Computed values

| crystal | space group | method | remark | bulk modulus [GPa] |
|---|---|---|---|---|
| Mg6SiO8 | Fm-3m | PET-OMat-S (machine-learned potential) | - | 143 |
| Sr2CaInC | P4/mmm | HSE12s | - | 33 |
| Y3Ru2In | P4/mmm | PET-OMat-S (machine-learned potential) | - | 83 |
| MgCd2Zn5S8 | P3m1 | PBEsol | - | 69 |
| Al3PAsSb | C2221 | PBEsol | - | 69 |
| NaLi3Sr2S4 | Cm | PET-MAD-S 1.6 (machine-learned potential) | - | 45 |
| SbInSe2 | R-3m | PBEsol | - | 46 |
| CoPtSi4 | R-3m | PBEsol | - | 178 |
| ZnHgS2 | Pmn21 | PBEsol | - | 54 |
| NbPdGa | P-6m2 | PET-OMat-S (machine-learned potential) | - | 164 |
| Sc2NiAs | Amm2 | HSE06 | - | 111 |
| In4NPAs2 | P-42m | PET-MAD-S 1.6 (machine-learned potential) | - | 72 |
| Mg2ZnC3N6 | C2/m | PBEsol | doubtful: it relaxed to a cell whose proportions differ from the given one's by over 8% | 110 |
| Ir2CuTa | Fm-3m | PBEsol | - | 287 |
| V3CoIr2 | C2/m | MACE-MPA-0 (machine-learned potential) | - | 243 |
| LaW2Si2C | P4/mmm | PBEsol | - | 192 |